Calculated properties

Calculations on K_i in ordered Mg0.5Zn0.5O (Pmc21, #26) (chemically ordered alloy, elemental reservoirs (Δμi = 0 for all species)) with r²SCAN with HSE06 band edges (remark: a lower state may be missing; not checked against measurements) yield a formation energy with Fermi level in mid gap of 2.19 eV and a most stable charge with Fermi level in mid gap of 1 e.

With a mean-field microkinetic model on r²SCAN+rVV10//rev-vdW-DF2 (worse than guessing on published processes), we obtain for Ru grown on Ru(10-15) by thermal Ru(EtBz)(CHD)/O2/H2 ALD (doses: 10 Pa for 2 s then 100 Pa for 10 s then 100 Pa for 10 s, with 5 s purges, PhEt: ethylbenzene, chd: 1,3-cyclohexadiene) (remark: this model missed its lab check; every site acts as a step edge in the model; the precursor already loosens a ligand as it lands; the model has no sink for the precursor's carbon, so any that stays limits growth; unlimited, CVD-like growth from an endless supply of gas, with solid C favoured) a net Ru growth per cycle (300 °C) of 480 atoms/nm² and a net Ru growth per cycle (400 °C) of 150 atoms/nm².

With DFT-r2SCAN, we obtain for polar orthorhombic (Pca21) ZrO2 with Al on 3.12% of the cation sites and H on 1.56% of the anion sites (stress-free, one quasi-random Zr31AlO63H cell, uniform polarization reversal with oxygen crossing the cation planes, through Pbcm) (remark: the same calculation in r2SCAN+rVV10 missed its lab check; real films switch at far lower fields) an intrinsic coercive field from the path's steepest slope (forward) of 14.6 MV/cm and an intrinsic coercive field from the path's steepest slope (backward) of 13.2 MV/cm.

With rev-vdW-DF2, we obtain for the elementary step SiCl3N(CH3)2* → N(CH3)2* + SiCl3* over silicon-terminated ZrSi2(021) indexed with c < a < b (remark: not checked against measurements) a reaction energy (each species adsorbed separately) of -1.30 eV.

With DFT-HSE06, we obtain for the As_Ge-As_Ge associate in tetragonal GeO2 (charge +1, spin 1/2, about C2v symmetry, nucleus: As with 6 O at 1.88 to 2.01 Å, part of the defect and with the most spin) (remark: this charge is never the stable one; the isotropic part lacks core polarization; in a test radical the isotropic part was over 25% off the all-electron value) a principal ⁷⁵As hyperfine value (smallest in size) of 7838 MHz, a principal ⁷⁵As hyperfine value (middle in size) of 7840 MHz and a principal ⁷⁵As hyperfine value (largest in size) of 7852 MHz.

With DFT-r2SCAN, we obtain for Ga_Al in Al3Ni2 (P-3m1, #164) (lowest-energy inequivalent site) (remark: not checked against measurements) a solution energy (against bulk Ga and bulk Al) of 0.30 eV.

Calculations on atomic Cl adsorbed on Si-terminated CoSi2(111) precovered with 3.6 CO per nm² (1.12 nm² cell) with optB88-vdW//rev-vdW-DF2 (remark: the same calculation in rev-vdW-DF2 missed its lab check on clean surfaces) yield an adsorption energy (negative if bound) of -3.27 eV and a change in adsorption energy from the clean surface (positive if weaker) of -0.11 eV.

Calculations on 4-atom bismuth cluster on an unsupported MoS2 monolayer with one out of 16 upper-layer S atoms missing (most stable of the structures adsorbed flat) with r²SCAN+rVV10 yield a shortest Bi-Bi distance within the cluster of 2.94 Å, a shortest distance to a surface S atom of 3.48 Å, a net Bader charge on the cluster of 0.34 e, a net Hirshfeld spin moment on the cluster of 0.1 μB and an adhesion energy against the free cluster frozen in this shape (positive if bound) of 0.89 eV.

Calculations on the gas-phase oxidative addition Ru(cod)(CO)2 + SiH2Cl2 → Ru(SiH2Cl)(cod)Cl(CO)2 (cod: 1,5-cyclooctadiene) with PW6B95-D3(BJ)//ωB97X-D3(BJ) (remark: the same calculation in ωB97M-V missed its lab check on transition metals' reaction enthalpies) yield a reaction enthalpy at 298 K of -102.6 kJ/mol.

With harmonic transition-state theory on rev-vdW-DF2, we obtain for the reaction MoCp2Cl2* → MoCp2Cl* + Cl* on Mo(110) precovered with 11.4 H per nm² (1.75 nm² of surface per periodic cell) (remark: this method missed its lab check on clean surfaces' barriers; an adsorbed state may be short-lived; may be too fast, as any rise to the separated fragments isn't counted) a log10 of the forward rate constant in s⁻¹ (200 °C) of 12.4, a log10 of the forward rate constant in s⁻¹ (300 °C) of 12.5 and a log10 of the forward rate constant in s⁻¹ (400 °C) of 12.5.

Calculations on S_O in monoclinic Ga2O3 (3-fold Ga-coordinated O site, mean distance 1.91 Å, total magnetic moment 1 μB for q = +1 and 0 μB for q = 0) with DD-r²SCAN (remark: one charge is never the lowest (negative U); the host also self-traps holes; such values missed their lab check) yield a vertical emission energy if radiative (hole capture at charge 0) of 0.73 eV and a vertical photoionization energy (hole release from charge +1) of 2.84 eV.

With r²SCAN-D4/SMD//B3LYP-D4, we obtain for the reaction of NH2OH with SiH(OH)2(GeH3) in water to give SiH(OH)2(ONH2) and GeH4 (undissociated species, c = 1 mol/L, pure H2O as implicit solvent only) (remark: checked against only a few measurements) a Gibbs energy of reaction at 25 °C of -97.4 kJ/mol.